First-principles data

compound	symmetry	case	functional	remark	E_vac − E_CBM [eV]
As4Cd2SiSn (100) surface	I-4	thickness t = 12.0 Å	DFT-PBEsol	-	4.10
α-I2Zr	-	2D slab, 1 monolayer	rVV10	-	3.87
ClSbSe	P63mc	2D slab, 1 monolayer	HSE06+D3	doubtful	5.17
CdCl2	R-3m	2D slab, 2 layers thick	r2SCAN+D3(BJ)	-	3.90
Al3GaPSb3 (11-20) surface	R3m	thickness t = 8.5 Å	HSE03+SOC	doubtful: this k-mesh is coarse for a metal	3.98
Br2CaH2O2Pb (010) surface	Cm	thickness t = 7.8 Å	HSEsol	-	2.24
SeSr6Te5 (010) surface	C2/m	thickness t = 6.9 Å	HSE12s	-	2.64
AsNbO5 (100) surface	P4/n	thickness t = 9.9 Å	optB86b-vdW	-	5.41
AuCl2K (010) surface	C2/m	thickness t = 14.8 Å	r2SCAN+SOC	-	2.30
Cl2H2MgO (100) surface	Pnma	thickness t = 8.8 Å	DFT (r2SCAN)	-	2.06
F4MgMn (001) surface	C2/c	thickness t = 3.6 Å	HISS	-	2.10
AgF4Sc (010) surface	P21/c	thickness t = 12.9 Å	DFT-PBEsol	-	4.22
AsBa4Br5 (100) surface	Immm	thickness t = 4.9 Å	vdW-DF3-opt1	-	2.31
AlF6NaTl2 (110) surface	Fm-3m	thickness t = 8.8 Å	DFT-PBEsol	-	2.84
As2Ba4O (100) surface	I4mm	thickness t = 10.1 Å	DFT-PBEsol	-	1.48
BaMgS2	-	(001)-oriented film, with a thickness of about 9 Å, orientation given in the ordered crystal's own axes	hybrid DFT (HSE06)	-	1.83
Ba2Li3N4Ta (001) surface	C2/c	thickness t = 4.8 Å	BEEF-vdW	-	1.84
CuLi5O4 (100) surface	P-1	thickness t = 13.2 Å	r2SCAN+D3(BJ)	-	3.17
SbAsTe3	Pnma	sheet, 2 layers	r2SCAN+D3(BJ)-ATM	-	4.12
CaCl6CsMn (100) surface	C2	thickness t = 6.9 Å	DFT (LDA)	-	5.91
HgIn4Se3 (110) surface	Pmn21	thickness t = 12.0 Å	DFT-PBEsol	-	3.96
perovskite CrInO3 (001) surface	-	thickness t = 5.2 Å	r2SCAN+rVV10	not the ground state	4.58
BiSbSeTe2	Cm	2D slab, 2 layers thick	rVV10	doubtful	4.76
Cs2MnO4Rb (100) surface	Imm2	thickness t = 12.5 Å	DFT-PBEsol	-	1.80